{"formula": "adsorbed N atom on the Ir(111) surface", "case": "N areal density 1.7 nm⁻², minimum-energy site", "xc": "rev-vdW-DF2", "largest displacement of a host atom [Å]": 0.10, "strain energy of the host lattice [eV]": 0.24}
{"formula": "adsorbed N atom on the Pt(111) surface", "case": "N areal density 2.1 nm⁻², minimum-energy site", "xc": "rev-vdW-DF2", "largest displacement of a host atom [Å]": 0.14, "strain energy of the host lattice [eV]": 0.22}
{"formula": "atomic silicon incorporated interstitially just below the (111)-oriented Mo surface", "case": "Si coverage of 1.9 atoms/nm², most favorable site 2.15 to 4.3 Å beneath the surface", "xc": "rev-vdW-DF2", "largest displacement of a host atom [Å]": 1.00, "strain energy of the host lattice [eV]": 4.72}
{"formula": "O in-diffusion saddle point at the (111)-oriented Rh surface", "case": "the most weakly bound atom of an adsorbed layer of 10.6 O atoms/nm² (6 per cell), with the others left on the surface, between its most stable site up to 2.15 Å deep and that 2.15 to 4.3 Å deep", "xc": "rev-vdW-DF2", "largest displacement of a host atom (in the cell, from all its O atoms together) [Å]": 0.85, "strain energy of the host lattice (in the cell, from all its O atoms together) [eV]": 3.82}
{"formula": "saddle point for H migration into the Al/Ir-terminated (110) surface of IrAl", "case": "the most weakly bound atom of an adsorbed layer of 9.8 H atoms/nm² (5 per cell), with the others left on the surface, between its most stable site up to 2.15 Å deep and that 2.15 to 4.3 Å deep", "xc": "rev-vdW-DF2", "largest displacement of a host atom (in the cell, from all its H atoms together) [Å]": 0.18, "strain energy of the host lattice (in the cell, from all its H atoms together) [eV]": 0.48}
{"formula": "S(ads) on the (Ni,Si)-terminated (111) face of NiSi", "case": "axes b < a < c, 1.3 S atoms/nm², most stable site", "xc": "rev-vdW-DF2", "largest displacement of a host atom [Å]": 0.59, "strain energy of the host lattice [eV]": 0.43}
{"formula": "subsurface interstitial B under the Si-terminated CoSi2(111) surface", "case": "2.0 B atoms/nm², most stable site up to 2.58 Å deep", "xc": "rev-vdW-DF2", "remark": "metastable, as a structure with a displaced host atom lies over 1 eV lower", "largest displacement of a host atom [Å]": 0.68, "strain energy of the host lattice [eV]": 1.10}
{"formula": "interstitial F in the subsurface of Al/Rh-terminated RhAl(110)", "case": "F coverage of 1.3 atoms/nm², most favorable site 2.15 to 4.3 Å beneath the surface", "xc": "rev-vdW-DF2", "largest displacement of a host atom [Å]": 0.39, "strain energy of the host lattice [eV]": 2.34}
{"formula": "atomic oxygen incorporated interstitially just below the (0001)-oriented Ru surface", "case": "areal oxygen concentration 1.7 nm⁻², lowest-energy configuration with the atom in the first 2.15 Å below the surface", "xc": "rev-vdW-DF2", "largest displacement of a host atom [Å]": 0.75, "strain energy of the host lattice [eV]": 2.30}
{"formula": "interstitial C in the subsurface of Al/Co-terminated CoAl(110)", "case": "areal carbon concentration 1.5 nm⁻², lowest-energy configuration with the atom in the first 2.15 Å below the surface", "xc": "rev-vdW-DF2", "largest displacement of a host atom [Å]": 0.87, "strain energy of the host lattice [eV]": 1.24}
{"formula": "the transition state for diffusion of H into the Cu(111) surface", "case": "2.0 H atoms/nm², between its most stable site on the surface and that up to 2.15 Å deep", "xc": "rev-vdW-DF2", "largest displacement of a host atom [Å]": 0.12, "strain energy of the host lattice [eV]": 0.16}
{"formula": "subsurface interstitial F under the Al/Sc-terminated Al3Sc(111) surface", "case": "1.1 F atoms/nm², most stable site 2.15 to 4.3 Å deep", "xc": "rev-vdW-DF2", "largest displacement of a host atom [Å]": 0.36, "strain energy of the host lattice [eV]": 0.69}
{"formula": "atomic carbon incorporated interstitially just below the (100)-oriented Pd surface", "case": "areal carbon concentration 1.6 nm⁻², lowest-energy configuration with the atom in the first 2.15 Å below the surface", "xc": "rev-vdW-DF2", "largest displacement of a host atom [Å]": 0.20, "strain energy of the host lattice [eV]": 0.27}
{"formula": "the transition state for diffusion of H into the Si-terminated C54-TiSi2(111) surface", "case": "axes a < b < c, the most weakly bound atom of an adsorbed layer of 10.3 H atoms/nm² (7 per cell), with the others left on the surface, between its most stable site up to 2.15 Å deep and that 2.15 to 4.3 Å deep", "xc": "rev-vdW-DF2", "remark": "the clean surface is partly reconstructed; the layer reconstructs the surface, and other reconstructions may be lower", "largest displacement of a host atom (in the cell, from all its H atoms together) [Å]": 1.15, "strain energy of the host lattice (in the cell, from all its H atoms together) [eV]": 1.48}